Calculated properties

Formula	System	Functional	Remark	Result
amorphous WO3 with 4.1 OH/nm² (model of the native oxide on W)	reaction O-H* + Ru(EtCp)2 → O-Ru(EtCp)* + EtCpH (Ru(EtCp)2 = bis(ethylcyclopentadienyl)ruthenium) at a full inhibitor layer of bis(dimethylamino)dimethylsilane (bound by SiMe2(NMe2)2 + 2 H* → SiC4H13N* + C2H7N; 2.0 per nm²), less one molecule per cell,, A = 1.46 nm², P = 10 Pa	transition-state theory on r2SCAN+rVV10	not checked against measurements; from a constrained structure, not a true saddle; one patch of a glass that a learned potential made; with estimated vibrations	activation energy for reaction out of the adsorbed state from the Arrhenius equation at 250 °C 1.86 eV; log10 of the prefactor of the reaction from the adsorbed state in s⁻¹ at 250 °C 13.2; log10[k(250 °C)/s⁻¹] for the adsorbed precursor state reacting -4.7; log10 of the backward rate constant (s⁻¹) at 250 °C 12.7; base-10 logarithm of the reactive sticking coefficient, 250 °C -13.5
amorphous HfO2 film surface with an areal OH density of 6.7/nm²	reaction O-H* + Hf(NMe2)4 → O-Hf(NMe2)3* + HNMe2 (Hf(NMe2)4 = tetrakis(dimethylamido)hafnium) at a full inhibitor layer of trimethoxy(phenyl)silane (bound by SiPh(OMe)3 + H* → SiC8H11O2* + CH4O; 2.5 per nm²), less one molecule per cell,, A = 1.19 nm², P = 10 Pa	transition-state theory on HSE06-D3(BJ)//r2SCAN+rVV10	not checked against measurements; a higher saddle may lie on the way; a surface atom is drawn up, over an unknown barrier; an unconfirmed saddle; one patch of a glass that a learned potential made; the reference layer relaxed to a lower form; with estimated vibrations	activation energy for reaction out of the adsorbed state from the Arrhenius equation at 250 °C 1.08 eV; log10[k(250 °C)/s⁻¹] for the adsorbed precursor state reacting -0.2; log10 of the backward rate constant (s⁻¹) at 250 °C 8.7; base-10 logarithm of the reactive sticking coefficient, 250 °C -10.2
Mo (110), bare	reaction [C4H9S]* + MoCp2H2 → H* + [C4H9S]MoH(C5H5)2* (MoCp2H2 = bis(cyclopentadienyl)dihydridomolybdenum) at a full inhibitor layer of butanethiol (bound by BuSH → C4H9S* + ½ H2; 5.9 per nm²), less one molecule per cell,, A = 1.54 nm², P = 10 Pa	transition-state theory on rev-vdW-DF2//r2SCAN+rVV10	not checked against measurements; from a constrained structure, not a true saddle; the top may be a constrained point on the way into the layer; with estimated vibrations	activation energy for reaction out of the adsorbed state from the Arrhenius equation at 250 °C 1.11 eV; log10[k(250 °C)/s⁻¹] for the adsorbed precursor state reacting 1.3; log10 of the backward rate constant (s⁻¹) at 250 °C 4.1; log10(forward TOF / s⁻¹) at 250 °C, without the back reaction -8.0
amorphous Al2O3 with 7.2 OH per nm²	reaction C6H4N3* + H2 → benzotriazole + H* at a full inhibitor layer of benzotriazole (bound by benzotriazole + OH* → C6H4N3* + H2O; 3.6 per nm²), 1.11 nm² cell, gas at 10 Pa	transition-state theory on r2SCAN+rVV10	this method missed its lab check on layers' densities and losses; includes a surface proton's move; one patch of a glass that a learned potential made; other bonds change too; the slab has a lower form	activation energy for reaction out of the adsorbed state from the Arrhenius equation at 250 °C 1.54 eV; log10 of the prefactor of the reaction from the adsorbed state in s⁻¹ at 250 °C 10.8; log10[k(250 °C)/s⁻¹] for the adsorbed precursor state reacting -4.0
W (110), bare	reaction HfCl4 → HfCl3* + Cl* at a full inhibitor layer of (dimethylamino)dimethyl(octyl)silane (bound by SiMe2(nOct)(NMe2) → SiC11H26N* + CH3*; 1.3 per nm²), A = 1.48 nm², P = 10 Pa	transition-state theory on optB88-vdW//r2SCAN+rVV10	not checked against measurements; from a constrained structure, not a true saddle; the top may be a constrained point on the way into the layer; with estimated vibrations	activation energy for reaction out of the adsorbed state from the Arrhenius equation at 250 °C 0.64 eV; log10[k(250 °C)/s⁻¹] for the adsorbed precursor state reacting 5.9; log10 of the backward rate constant (s⁻¹) at 250 °C 0.8; log10(forward TOF / s⁻¹) at 250 °C, without the back reaction -0.3
amorphous Si3N4 surface with 4.3 NH2 nm⁻² and 4.3 NH nm⁻²	reaction [C7H5O2]* + HfCl4 → Cl* + [C7H5O2]HfCl3 at a full inhibitor layer of benzoic acid (bound by PhCOOH + NH2* → C7H5O2* + NH3; 4.3 per nm²), A = 1.16 nm², P = 10 Pa	transition-state theory on optB88-vdW//r2SCAN+rVV10	not checked against measurements; a higher saddle may lie on the way; its edge-sharing tetrahedra may be unusually reactive; one patch of a glass that a learned potential made; the slab has a lower form; with estimated vibrations	activation energy for reaction out of the adsorbed state from the Arrhenius equation at 250 °C 2.89 eV; log10[k(250 °C)/s⁻¹] for the adsorbed precursor state reacting -17.1; log10 of the backward rate constant (s⁻¹) at 250 °C -4.4; base-10 logarithm of the reactive sticking coefficient, 250 °C -29.5
methylated amorphous SiO2 (a model of SiOCH), with 2.8 Si-CH3 and 1.4 OH per nm²	reaction O-H* + Ru(PhEt)(Et-chd) → O-Ru(PhEt)(Et-chd·H)* (Ru(PhEt)(Et-chd) = (1-ethyl-1,4-cyclohexadiene)(ethylbenzene)ruthenium) at a full inhibitor layer of bis(dimethylamino)dimethylsilane (bound by SiMe2(NMe2)2 + H* → SiC4H12N* + C2H7N; 0.7 per nm²), 1.45 nm² cell, gas at 10 Pa	transition-state theory on r2SCAN+rVV10	not checked against measurements; one patch of a glass that a learned potential made; the slab may have a lower form; with estimated vibrations	activation energy for reaction out of the adsorbed state from the Arrhenius equation at 250 °C 1.85 eV; log10 of the prefactor of the reaction from the adsorbed state in s⁻¹ at 250 °C 12.6; log10[k(250 °C)/s⁻¹] for the adsorbed precursor state reacting -5.2; log10 of the backward rate constant (s⁻¹) at 250 °C 1.8; log10(forward TOF / s⁻¹) at 250 °C, without the back reaction -14.4
pristine TiN(100)	reaction Mo(PhEt)2 → Mo(PhEt)* + PhEt* (Mo(PhEt)2 = bis(ethylbenzene)molybdenum) at a full inhibitor layer of acetic acid (bound by AcOH → C2H3O2* + ½ H2; 5.6 per nm²), less one molecule per cell,, A = 1.78 nm², P = 10 Pa	transition-state theory on rev-vdW-DF2//r2SCAN+rVV10	not checked against measurements; a spectator ligand has slipped on or left its metal; from a constrained structure, not a true saddle; with estimated vibrations	activation energy for reaction out of the adsorbed state from the Arrhenius equation at 250 °C 2.80 eV; log10[k(250 °C)/s⁻¹] for the adsorbed precursor state reacting -14.1; log10 of the backward rate constant (s⁻¹) at 250 °C -15.2; base-10 logarithm of the reactive sticking coefficient, 250 °C -25.6
bare Ru(0001)	reaction HfCp(NMe2)3 → C11H22HfN3* + H* (by C-H scission; HfCp(NMe2)3 = (cyclopentadienyl)tris(dimethylamido)hafnium) at a full inhibitor layer of ethanol (bound by EtOH → C2H5O* + ½ H2; 5.7 per nm²), 1.57 nm² cell, gas at 10 Pa	transition-state theory on r2SCAN+rVV10	not checked against measurements; an unconfirmed saddle; the inhibitors move aside, over an unknown barrier; with estimated vibrations	activation energy for reaction out of the adsorbed state from the Arrhenius equation at 250 °C 1.34 eV; log10 of the prefactor of the reaction from the adsorbed state in s⁻¹ at 250 °C 8.4; log10[k(250 °C)/s⁻¹] for the adsorbed precursor state reacting -4.6; base-10 logarithm of the reactive sticking coefficient, 250 °C -18.6
hydroxylated monoclinic ZrO2(-111), with 4.5 bridging OH per nm²	reaction HfCpCl3 → Hf(C5H5)Cl2* + Cl* (HfCpCl3 = trichloro(cyclopentadienyl)hafnium), 1.33 nm² cell, gas at 10 Pa	transition-state theory on r2SCAN+rVV10	this method missed its lab check on sticking probabilities; includes a rearrangement of the surface	activation energy for reaction out of the adsorbed state from the Arrhenius equation at 250 °C 0.80 eV; log10 of the prefactor of the reaction from the adsorbed state in s⁻¹ at 250 °C 12.3; log10[k(250 °C)/s⁻¹] for the adsorbed precursor state reacting 4.6; log10(forward TOF / s⁻¹) at 250 °C, without the back reaction 4.0
NH2/H-terminated Si(100)-(2×1) (one of each per dimer, all NH2 on the same side of the dimer row)	reaction N-H* + SiMe3(NMe2) → N-SiMe3* + HNMe2 (SiMe3(NMe2) = (dimethylamino)trimethylsilane), A = 1.18 nm², P = 10 Pa	transition-state theory on HSE06-D3(BJ)//r2SCAN+rVV10	r2SCAN+rVV10 missed its lab check on sticking probabilities	activation energy for reaction out of the adsorbed state from the Arrhenius equation at 250 °C 1.29 eV; log10[k(250 °C)/s⁻¹] for the adsorbed precursor state reacting -1.8; log10 of the backward rate constant (s⁻¹) at 250 °C -4.1; base-10 logarithm of the reactive sticking coefficient, 250 °C -14.3
bare C54-TiSi2(001)	reaction [C2H5O]* + MoO2Cl2 → Cl* + [C2H5O]MoO2Cl at a full inhibitor layer of ethanol (bound by EtOH → C2H5O* + H*; 5.1 per nm²), 1.57 nm² cell, gas at 10 Pa	transition-state theory on optB88-vdW//r2SCAN+rVV10	not checked against measurements; from a constrained structure, not a true saddle; the slab has a lower form; the top may be a constrained point on the way into the layer; with estimated vibrations	activation energy for reaction out of the adsorbed state from the Arrhenius equation at 400 °C 0.62 eV; log10[k(400 °C)/s⁻¹] for the adsorbed precursor state reacting 7.1; base-10 logarithm of the reactive sticking coefficient, 400 °C -5.3